Q: What does PBE0-D3(BJ)//ωB97X-D3(BJ) give for gaseous AlClBr2 (name: dibromochloroaluminium) (remark: not checked against measurements)?
A: The vertical electron affinity is 0.33 eV, the adiabatic electron affinity is 1.57 eV and the anion vertical detachment energy is 2.73 eV.

Q: What does ωB97M-V//ωB97X-D3(BJ) give for gaseous MoCl5(SH) (name: pentachloro(sulfanyl)molybdenum) (remark: not checked against measurements; far from the other functionals)?
A: The vertical electron affinity is 4.42 eV, the adiabatic electron affinity is 4.83 eV and the anion vertical detachment energy is 5.08 eV.